Calculated properties

When the reaction Rh(acac)(cod)(g) + 11 (CH3)2NNH2(g) → Rh(s) + 11 CH3NCH2(g) + 11 HCN(g) + 2 CO(g) + 41/2 H2(g) (acac: acetylacetonate, cod: 1,5-cyclooctadiene) is calculated with ωB97M-V with measured sublimation enthalpies (remark: this method missed its lab check), the reaction enthalpy at 298 K is 17.36 eV. We ran r2SCAN+rVV10 on the 180° wall between polar domains on the (31-40) plane of wurtzite ZnO (IDB*, kink density 1 per 3.5 cells, wall displacement via kink migration, εxx = εyy = -2% with z along the polar axis) (remark: not checked against measurements; small changes of the gap are unreliable) and found that its calculated band gap (of a single domain, on the supercell's k-mesh) is 1.2 eV, its calculated band gap (with the walls, on the supercell's k-mesh) is 1.2 eV, its valence band edge relative to a single domain's is 0.05 eV and its conduction band edge relative to a single domain's is 0.04 eV. We ran ωB97M-V//ωB97X-D3(BJ) on the gas-phase dissociative ionization e⁻ + C2H5F → CH3CHF⁺ + H + 2 e⁻ (parent molecule: fluoroethane) and found that its thermochemical threshold energy at 0 K is 11.94 eV. When Ta in #229 ([211] tensile deformation with full transverse and shear relaxation) is calculated with r²SCAN, the lowest phonon frequency (over a small supercell's wavevectors without the translations, negative if imaginary, at 15% tensile strain) is -0.20 THz. When V_O near the a-HfO2/a-In3GaZn2O8 interface (a-HfO2 side, 0.1 Å from interface 1, local coordination 2 Hf + 1 Zn) is calculated with r²SCAN (remark: one site in one model; shallow levels aren't counted; a lower structure may be missing), the stable charge across the gap of amorphous In3GaZn2O8 is 2 e. When vanadium incorporated on the Si sublattice in quartz (SiO2) in #154 (charge 0, spin 1/2, about C2 symmetry, nucleus: O with 2 Si at 1.61 Å, 3.59 Å from the atom with the most spin, mean of 2 alike) is calculated with PBEsol on HSE06 geometries, the isotropic ¹⁷O hyperfine coupling a is -1.69 MHz, the axial ¹⁷O hyperfine coupling b (A∥ = a + 2b) is -0.33 MHz, the quadrupole coupling eQVzz/h of ¹⁷O is -5.12 MHz and the net spin on the atom (in its Voronoi cell) is 0.001 electrons. We ran r²SCAN on an O atom (bonded to 1 Ga and 2 Zn; 2.93 Å from the defect) at an O vacancy (charge 0; the missing O was bonded to 2 Ga and 1 Zn; nearest metals In at 2.1 Å, Zn at 2.1 Å, Ga at 2.2 Å, Ga at 2.9 Å and In at 3.2 Å) in amorphous InGaZnO4 (a-InGaZnO4) (remark: not checked against measurements; a learned potential made the glass; with the core hole its sign may differ) and found that its initial-state O 1s binding-energy shift (relative to its element's mean in the defect-free film) is 0.23 eV and its initial-state O 1s binding-energy shift (relative to the same atom without the defect) is 0.61 eV. We ran PBE0-D3(BJ) on the gas-phase reaction Al(iBu)Cl2 → AlCl2 + iBu and found that its Al-C distance to the leaving ligand in the reactant is 1.938 Å, its total Wiberg-Mayer bond order to the leaving ligand is 0.82, its relaxed force constant of the bond that breaks is 237 N/m, its Bader charge on the leaving ligand in the reactant is -0.69 e and its electronic dissociation energy to unrelaxed fragments is 365 kJ/mol. We ran r²SCAN on a Zn atom (bonded to 4 O; 3.49 Å from the defect) at an O vacancy holding two H (charge +2; as one H on metal and a hydroxyl; the missing O was bonded to 2 In and 2 Ga; nearest metals Ga at 1.8 Å, Ga at 2.2 Å, In at 2.4 Å, In at 2.5 Å and Zn at 3.5 Å) in amorphous oxide with a metal composition of In:Ga:Zn = 4:2:3 (remark: such values missed their lab check; a learned potential made the glass) and found that its quadrupole coupling C_Q of ⁶⁷Zn is 18.5 MHz and its field-gradient asymmetry η is 0.88. We ran r2SCAN+rVV10 on a Pca2_1 Hf0.5Zr0.5O2 (100) slab in vacuum (6 cation layers) (peroxo species formed by adding 2 O to each surface of a 26 Å² cell, c-axis polarization, Hf and Zr occupying alternate cation planes) (remark: not checked against measurements) and found that its mean bond length of peroxide O bound to 2 cations (at the polarization's negative face) is 2.14 Å and its mean Bader charge of peroxide O bound to 2 cations (at the polarization's negative face) is -0.69 e. When 2D NbOCl2 (monolayer, NbOI2 prototype) (+1% equibiaxial strain, relaxation seeded with a polar structure) is calculated with r2SCAN+rVV10 (remark: not checked against measurements), the lattice constant along the metal-oxygen chain axis is 3.904 Å, the lattice constant along the halogen-bridged axis is 6.747 Å, the thickness between its outer atomic planes is 3.89 Å, the metal dimerization (long minus short metal-metal distance across the halogen bridges) is 0.853 Å, the in-plane 2D polarization is 173 pC/m and the effective charge of a metal atom over its polar displacement is 9.5 e. We ran transition-state theory on CCSD(T)//PBE0-D3(BJ) on the gas-phase reaction SbH2(OSiMe3) → SbH + SiMe3(OH) (remark: not checked against measurements; the products need a change of spin) and found that its log10 of the high-pressure rate constant in s⁻¹ (200 °C) is -9.2, its log10 of the high-pressure rate constant in s⁻¹ (300 °C) is -5.3 and its log10 of the high-pressure rate constant in s⁻¹ (400 °C) is -2.5. We ran r²SCAN on the tetragonal (P42/nmc) phase of HfO2 doped with Nd on 18.8% of cation sites, with 4.69% of the O sites vacant for charge compensation (zero stress, one Hf26Nd6O61 special quasirandom structure (SQS)) (remark: not checked against measurements; the tetragonal cell is distorted, and is tetragonal only on average; nearer to cubic than to tetragonal) and found that its mean optical permittivity is 4.61. We ran r²SCAN on a substitutional nitrogen impurity (N_O) in an amorphous oxide of In and Ga in the atomic ratio 1:2 (3-fold O site, pre-defect bonds to Ga of 1.86/1.87/2.06 Å) (remark: a learned potential made the glass; not checked against measurements, and a related check on crystals missed; one site in one model) and found that its transition level above valence band (+1/-1) is 0.85 eV. When the reaction CH2C(O)CC(C)O* → CHC(O)CC(C)O* + H* on Mo(321) is calculated with RPBE//rev-vdW-DF2, the activation barrier from the adsorbed reactant is 0.40 eV. We ran PBE0-D3(BJ)//ωB97X-D3(BJ) on the gas-phase dissociative electron attachment e⁻ + SiMe3(nBu) → SiMe2(nBu) + CH3⁻ (remark: not checked against measurements) and found that its thermochemical threshold energy at 0 K is 3.87 eV. We ran r2SCAN + harmonic transition-state theory on H interstitial migration in AuAl2 in #225 (H2 pressure of 1 bar, dilute-solution approximation, neglecting tunneling and compound formation) (remark: not checked against measurements; rough, as the barrier is comparable to kT) and found that its log10 of the permeability in atoms/(m s) (100 °C) is 4.6, its log10 of the permeability in atoms/(m s) (400 °C) is 11.0 and its log10 of the permeability in atoms/(m s) (800 °C) is 14.0. We ran r²SCAN on an O atom (bonded to 2 Ga and 2 Zn; 3.26 Å from the defect) at an O vacancy holding two H (charge +2; as one H on metal and a hydroxyl; the missing O was bonded to 1 Ga and 3 Zn; nearest metals Ga at 1.9 Å, Zn at 1.9 Å, Zn at 2.1 Å, Zn at 2.8 Å and Zn at 3.3 Å) in amorphous gallium-zinc oxide (1:2 Ga:Zn) (remark: such values missed their lab check; a learned potential made the glass) and found that its quadrupole coupling C_Q of ¹⁷O is 1.98 MHz and its field-gradient asymmetry η is 0.84. We ran r²SCAN on an ordered alloy with Se on 1 of 16 Si sites in Si in #227 (F-43m Si15Se cell, zero net charge, [111] tensile loading, transverse and shear stresses relaxed) and found that its distance between the Si-Se neighbours that the load stretches most (at 0% tensile strain) is 2.546 Å, its distance between the Si-Se neighbours that the load stretches most (at 1% tensile strain) is 2.587 Å, its distance between the Si-Se neighbours that the load stretches most (at 2.5% tensile strain) is 2.669 Å, its distance between the Si-Se neighbours that the load stretches most (at 3.1% tensile strain) is 2.714 Å, its distance between the Si-Se neighbours that the load stretches most (at 3.8% tensile strain) is 2.762 Å and its distance between the Si-Se neighbours that the load stretches most (at 4.1% tensile strain) is 2.786 Å. When the ligand transfer F* + AlCl(CH3)2 → CH3* + AlFCl(CH3), which hands CH3 to a top Ga atom (originally bonded to 3 F and 2 O; already with 1 CH3 in place of as many F) on fluorinated β-Ga2O3(010) with 11.6×10¹⁴ F/cm² (cell area 1.37 nm²) is calculated with rev-vdW-DF2//r2SCAN+rVV10 (remark: not checked against measurements; includes a rearrangement after desorption; the ligand ends on another atom; the surface is metastable, as it has a lower form), the desorption energy of the gaseous product is -0.76 eV. We ran vdW-DF2 on tBuCOOH adsorbed on Ru(0001), with a full layer of H in fcc hollows (molecular adsorption, coverage 0.99 nm⁻²) (remark: not checked against measurements) and found that its adsorption energy (negative if bound) is -0.41 eV. When F at an interstitial site in monoclinic ZrO2 in #14 (M_tot = 1 μ_B at q = 0, M_tot = 0 μ_B at q = -1, metastable state at q = 0) is calculated with HSE06 + one-dimensional multiphonon theory (remark: the host also self-traps holes; from an extrapolated curve; near or past the s-wave limit, so it only shows fast capture; such values missed their lab check badly, and real capture can be far faster), the direct multiphonon capture cross-section at 300 K (hole capture at charge -1) is 1.2e-13 cm², the direct multiphonon capture cross-section at 150 K (hole capture at charge -1) is 2.8e-13 cm², the direct multiphonon capture cross-section at 450 K (hole capture at charge -1) is 7.5e-14 cm², the direct multiphonon capture coefficient at 300 K (hole capture at charge -1) is 8e-07 cm³/s and the activation energy of the capture cross-section near 300 K (hole capture at charge -1) is -0.03 eV. We ran a collision-limit estimate on ωB97M(2)//PBE0-D3(BJ) on the gas-phase reaction LaCp2(tBu) → LaCp2 + tBu (remark: not checked against measurements) and found that its log10 of an upper bound on the high-pressure rate constant in s⁻¹ (200 °C) is -5.7, its log10 of an upper bound on the high-pressure rate constant in s⁻¹ (300 °C) is -1.3 and its log10 of an upper bound on the high-pressure rate constant in s⁻¹ (400 °C) is 1.8. When the WSSe/MoSe2 bilayer (AbA BaB stacking, top layer ordered Se-W-S from the interface outward) (site order bottom to top, uppercase = anion, coherently strained layers) is calculated with LDA (remark: not checked against measurements), the interlayer spacing between the facing atomic planes is 3.068 Å, the electrostatic potential step (vacuum above minus below) is -647.0 mV, the interlayer shear mode of rigid layers is 20.2 cm-1 and the interlayer breathing mode of rigid layers is 30.7 cm-1.